First-principles data

monoclinic Ta2V4CN2 (No. 5) by r2SCAN => avg. NN distance at the V site (3 neighbors) 2.034 Å
V2Ti2CN (Pm) by r2SCAN => avg. NN distance at the V site (3 neighbors) 2.004 Å